DFT results

DLPNO-CCSD(T)/CBS//B3LYP-D4 plus ωB97M-V/SMD solvation predicts that the aqueous oxidation of the Ge-H bond of GeH(SiH3)(OH)-H (a cluster model of SiGe) by HO2⁻ (3 further explicit waters, etchant at 1 mol/L, multistep oxidation) (remark: this method missed its lab check; the change with temperature is unreliable; ωB97M-V's barriers for Ge and SiGe are far above those from measured etch rates) has a log10 of the Eyring rate per bond in s⁻¹ (80 °C, 1 mol/L of etchant) of -4.3.

r²SCAN ΔSCF on r²SCAN+rVV10 geometries gives a Ta atom (bonded to 5 Cl, and to Co and 3 Si of the surface) of intact adsorbed TaCl5 on bare CoSi2(111), ending in a Si-Co-Si trilayer (coverage 0.91 per nm²) (remark: not checked against measurements; at best metastable, as a reacted form is lower; less sure for a transition metal in a compound) a core-level Ta 4f7/2 binding-energy shift (relative to Ta bonded to 5 Cl in gaseous TaCl5, after adding the adsorbate-free surface's work function) of -3.77 eV, an initial-state part of the Ta 4f7/2 shift (relative to Ta bonded to 5 Cl in gaseous TaCl5, after adding the adsorbate-free surface's work function) of -0.61 eV and a final-state (screening) part of the Ta 4f7/2 shift (relative to Ta bonded to 5 Cl in gaseous TaCl5, after adding the adsorbate-free surface's work function) of -3.16 eV.

transition-state theory on RPBE with r²SCAN+rVV10's prefactor gives an isolated Ir adatom at an Ta-alloyed B-type step edge on Ir(111) (Ta in alternate edge sites) (remark: the same calculation in r2SCAN+rVV10 missed its lab check on barriers; the added element's arrangement is assumed) a rate per path of hopping on the terrace (25 °C) of 45000 s⁻¹, a rate per path of hopping on the terrace (100 °C) of 1.6e+06 s⁻¹, a rate per path of hopping on the terrace (250 °C) of 9.8e+07 s⁻¹ and a rate per path of hopping on the terrace (400 °C) of 9.4e+08 s⁻¹.

r²SCAN on r²SCAN+rVV10 geometries predicts that an F atom (in F3Si; bonded to Si, and to Hf of the surface) of reacted SiF4 (split into F3Si (on Hf and O) and F (on Hf)) on pristine monoclinic HfO2(-111) (adsorbate coverage of 0.76 per nm²) (remark: other products may be lower) has a Bader charge of F (ground state) of -0.84 e, a Bader charge of F (with the core hole, counting its charge) of -0.04 e and an adsorbate's gain of Bader electrons with the core hole (which overstates the charge transfer) of 0.17.

r²SCAN+rVV10 predicts that Y-doped monoclinic ZrO2 (P21/c) with Y on 6.25% of cation sites and charge-compensating vacancies on 1.56% of O sites (0 GPa, Zr30Y2O63 quasirandom supercell, single configuration) (remark: not checked against measurements) has a theoretical band gap (counting any defect levels) of 4.02 eV.

RPBE + dilute-defect thermodynamics with r²SCAN vibrations predicts that a molybdenum monovacancy in molybdenum silicide Mo3Si (space group Pm-3n, cubic) (remark: the same calculation in r2SCAN missed its lab check on diffusion in compounds) has a log10 of the equilibrium concentration per lattice site at 400 °C (stoichiometric crystal) of -13.0, a log10 of the equilibrium concentration per lattice site at 400 °C (0.2 at.% excess Mo) of -15.1 and a log10 of the equilibrium concentration per lattice site at 400 °C (0.2 at.% excess Si) of -10.9.

transition-state theory on rev-vdW-DF2//r²SCAN+rVV10 predicts that the reaction MoCl5 → MoCl4* + Cl* at a full inhibitor layer of butanal (bound by butanal → C4H7O* + ½ H2; 5.9 per nm²), less one molecule per cell, on bare (110) face of molybdenum (1.54 nm² surface unit cell, gas-phase pressure of 10 Pa) (remark: not checked against measurements; each molecule is taken to wait as the bound ion; from a constrained structure, not a true saddle; other bonds change too; the inhibitors move aside, over an unknown barrier; the top may be a constrained point on the way into the layer; with estimated vibrations) has a log10 of the reverse rate constant in s⁻¹ (400 °C) of -1.6.

r²SCAN+rVV10 gives the reaction N-H* + AlHMe2 → N-AlMe2* + H2 (AlHMe2 = hydridodimethylaluminium) on amorphous Si3N4 with 4.3 NH2 and 4.3 NH per nm² (1.16 nm² cell) (remark: one patch of a glass that a learned potential made; the slab has a lower form) a Bader charge of the reacting Al atom at the transition state of 2.41 e.